Simulation summary

Calculations on a Ga atom (with a share of the trapped electrons; neighbours O at 1.87, 1.87 and 1.91 Å; nearest metal In at 2.67 Å; 1.76 Å from the defect) at an O vacancy (charge 0; the missing O was bonded to 1 In, 2 Ga and 1 Zn; nearest metals In at 1.4 Å, Ga at 1.8 Å, Zn at 2.5 Å, Ga at 2.5 Å and Ga at 3.5 Å) in In-Ga-Zn oxide (amorphous, 1:2:1 metal atomic ratio) with DFT (r2SCAN) (remark: a learned potential made the glass) yield a ns(defect) − ns(no defect) within the same atom's sphere of 0.08. Calculations on the reaction CCO* → CO* + C* on Rh(111) with optB88-vdW//rev-vdW-DF2 (remark: the same calculation in rev-vdW-DF2 missed its lab check) yield an activation barrier relative to the adsorbed reactant of 0.58 eV. With DD-PBE0 on HSE06 geometries, we obtain for Ge at the Hf position in tetragonal HfO₄Si in I4₁/amd (charge -1, spin 1/2, about C2v symmetry, nucleus: Ge with 6 O at 2.07 to 2.20 Å, part of the defect and with the most spin) (remark: this charge is never the stable one; the sign means little, as η is near 1) a CQ(⁷³Ge) of -6.44 MHz. Calculations on an In atom (neighbours O at 2.08, 2.12, 2.12, 2.16 and 2.28 Å; nearest metal In at 3.15 Å; 4.24 Å from the defect) at an O vacancy (charge +1; the missing O was bonded to 2 Ga and 1 Zn; nearest metals Ga at 1.8 Å, Ga at 1.8 Å, Zn at 2.2 Å, Ga at 3.2 Å and In at 3.4 Å) in underdense amorphous InGaZnO₄ of density 5.24 g/cm³ with LAK on r2SCAN geometries (remark: not checked against measurements; a learned potential made the glass; the isotropic part lacks core polarization; this form is never the stable one in HSE06) yield a ¹¹⁵In hyperfine tensor average (Axx + Ayy + Azz)/3 of 77.0 MHz, a weakest principal hyperfine coupling to the indium-115 nucleus of 73.0 MHz, a ¹¹⁵In hyperfine coupling tensor principal component (intermediate in magnitude) of 73.0 MHz and a principal hyperfine parameter Aii of ¹¹⁵In (largest in magnitude) of 84.0 MHz. Calculations on cleavage of chlorine from surface-bound Ta(CH₃)₂Cl₂, with Ta(CH₃)₂Cl and Cl both staying adsorbed, on Al₃Ta(110) terminated by aluminum with RPBE//rev-vdW-DF2 yield an activation barrier relative to the adsorbed reactant of 0.45 eV. Calculations on the etch step (*O)SnF3 + HF(g) + H2O(g) → *OH + H2O(g) + SnF4(g) (HF breaking the last Sn-O back bond, with H2O as the proton's relay; once the site has reacted with 2 HF; Sn in place of the reacting Si atom; the site also has a dative bond to *OH) on hydroxylated α-cristobalite SiO₂(101) (4.9 OH/nm², single silanols) (1.63 nm² cell) with RPBE//r2SCAN+rVV10 (remark: r2SCAN+rVV10 missed its lab check on barriers; a barrierless path may exist; a higher saddle may lie on the way; the saddle covers only a later part of the step) yield a ΔETS vs. isolated reactants of 0.19 eV. With dielectric-dependent range-separated hybrid r2SCAN, we obtain for free-standing monolayer 2H-MoS₂ with O replacing S next to a vacancy of S in the opposite S plane a stable charge state at midgap Fermi level of 0.00 e, an upper end of the range of stable charges of 1 e and a minimum stable charge state of -1 e. With RPBE//r2SCAN+rVV10, we obtain for the etch step (*Si)SiF3 + HCl(g) → *SiH + SiClF3(g) (HCl breaking the last Si-Si back bond) on H-terminated Si(111) (one H per surface Si atom) (1.15 nm² cell) (remark: not checked against measurements) an adsorption energy E_ads before reaction (negative = exothermic) of 0.04 eV, a ΔE (separated reactants → separated products) of -0.80 eV, a final-state energy relative to the separated reactants (products still adsorbed) of -0.70 eV and a desorption energy E_des of the volatile product of -0.10 eV.